Calculated properties

When zinc-blende InP (-2% equibiaxial strain in (001)) is calculated with DFT (PBE), the calculated minimum direct band gap is 0.706 eV. As measured, unstrained InP (sphalerite, F-43m) has a band gap of 1.35 eV (at Γ).